DFT results

Within GGA-PBEsol, gallium tantalate (F-43m, No. 216) is found to have a bulk modulus of 94 GPa.
Within MS-B86bl, PdMgSn (F-43m) is found to have a volume of 21 Å³ per atom.
Within GGA-PBEsol, Mg2P4SiSn (I-4, No. 82) is found to have a hole mass (harmonic mean over directions) of 0.426 m_e, a shear modulus (Hill average) of 29.03 GPa, a Young's modulus (Hill average) of 76.22 GPa, a highest zone-centre vibration of the computed cell of 461.1 cm⁻¹, an energy of mixing from MgSiP2 and MgSnP2 in the I-42d structure of 3.757 meV/atom and a Poisson's ratio (Hill average) of 0.313.
Sc2NiAs (Amm2) (-3% biaxial strain in the (001) plane) was studied in GGA-PBEsol (remark: without LO-TO splitting), where its highest zone-center phonon equals 295 cm⁻¹.
Be3RuTi4 (Im-3m, No. 229) was studied in GGA-PBEsol, where its formation energy equals -0.3 eV per atom.
P8SSe3 (P1, No. 1) was studied in HSE06+D3(BJ), where its theoretical band gap equals 0.6 eV.
Within GGA-PBEsol, Cd2CsP2Rb (P4mm, No. 99) is found to have a lowest optical phonon at the zone centre (negative if imaginary) of 61.72 cm⁻¹.
MgHfIrIn (F-43m) was studied in r²SCAN, where its volume equals 18 Å³ per atom.
PdSbSn (F-43m, No. 216) was studied in SCAN, where its volume equals 23 Å³ per atom.
CsO3RbSn2 (R-3m, No. 166) ((10-10) biaxial strain, ε_∥ = -2.4%, ε_⊥ = 0) was studied in PET-OMAD-S (machine-learned potential), where its lowest optical phonon at the zone centre (negative if imaginary) equals 51.93 cm⁻¹.
AgScSnZn (Pmmm, No. 47) was studied in r²SCAN, where its density equals 7.297 g/cm³, its mean distance to the nearest neighbour equals 2.960 Å, its lattice constant a equals 4.166 Å, its lattice constant b equals 4.207 Å, its lattice constant c equals 4.375 Å and its mean distance from the Zn site to its 12 nearest neighbours equals 3.005 Å.
CGe5Sn2 (Cmm2, No. 35) was studied in HSE, where its theoretical band gap equals 0.0 eV.